Simulation summary

[PBEsol] CoPtNi (Imm2): D(E) averaged from about 0.2 eV below to about 0.2 eV above E_F = 0.923 states/eV per atom, Fermi velocity averaged over the Fermi surface = 3.352 10⁵ m/s, DOS spin polarization near E_F = -60.54 %, largest local spin magnetic moment μ_spin = 1.920 Bohr magnetons
[WC] TaB (Cmcm), (001) surface, 4.7 Å film: D(E) averaged from about 0.2 eV below to about 0.2 eV above E_F = 0.384 states/eV per atom
[r2SCAN] TiNbRu2, (110)-oriented slab, about 9 Å thick, with Ir for the outermost Ru (remark: doubtful): D(E) averaged from about 0.2 eV below to about 0.2 eV above E_F = 0.496 states/eV per atom
[PBEsol] fluorite-type Al2Cu, (1 1 0) surface plane, 8.1 Å film: D(E) averaged from about 0.2 eV below to about 0.2 eV above E_F = 0.479 states/eV per atom
[PBE] D022 TaGa3: D(E) averaged from about 0.2 eV below to about 0.2 eV above E_F = 0.195 states/eV per atom
[LDA] CrMo3C2N2 (P-3m1), (11-20) surface plane, 4.2 Å film: D(E) averaged from about 0.2 eV below to about 0.2 eV above E_F = 0.749 states/eV per atom, DOS spin polarization near E_F = 3.29 %, largest local spin magnetic moment μ_spin = 0.552 Bohr magnetons
[vdW-DF-cx] HfSeTe (P3m1), two-dimensional structure, 4 layers: D(E) averaged from about 0.2 eV below to about 0.2 eV above E_F = 0.197 states/eV per atom
[PBEsol] D1a WNi4, (0 0 1) surface plane, 7.1 Å film: D(E) averaged from about 0.2 eV below to about 0.2 eV above E_F = 0.948 states/eV per atom
[PBE+D3(BJ)] MgCuAl2 (Cmcm), (0 0 1) surface plane, 10.7 Å film: D(E) averaged from about 0.2 eV below to about 0.2 eV above E_F = 0.463 states/eV per atom
[WC] Co (Fm-3m), (111) surface, 10.0 Å film: D(E) averaged from about 0.2 eV below to about 0.2 eV above E_F = 1.153 states/eV per atom, DOS spin polarization near E_F = -73.94 %, largest local spin magnetic moment μ_spin = 1.696 Bohr magnetons
[LDA] CoPd5I2 (I4/mmm), two-dimensional structure, 2 layers: D(E) averaged from about 0.2 eV below to about 0.2 eV above E_F = 1.442 states/eV per atom, DOS spin polarization near E_F = -58.63 %, largest local spin magnetic moment μ_spin = 2.288 Bohr magnetons
[rev-vdW-DF2] MnP-type PtGe (Pnma): D(E) averaged from about 0.2 eV below to about 0.2 eV above E_F = 0.251 states/eV per atom
[PBE] rock-salt ZrN (Fm-3m), (110) surface, 8.1 Å film: D(E) averaged from about 0.2 eV below to about 0.2 eV above E_F = 0.509 states/eV per atom
[PBEsol] iron distannide (FeSn2) (I4/mcm), (1 0 1) surface plane, 4.1 Å film (remark: not the ground state): D(E) averaged from about 0.2 eV below to about 0.2 eV above E_F = 0.657 states/eV per atom, DOS spin polarization near E_F = 0.44 %, largest local spin magnetic moment μ_spin = 2.215 Bohr magnetons
[PBE] Au2CdHfSn2 (R3m), (11-20) surface plane, 4.6 Å film (remark: doubtful): D(E) averaged from about 0.2 eV below to about 0.2 eV above E_F = 0.440 states/eV per atom
[PBEsol] PdPTe (Cm), (0 1 0) surface plane, 9.1 Å film: D(E) averaged from about 0.2 eV below to about 0.2 eV above E_F = 0.441 states/eV per atom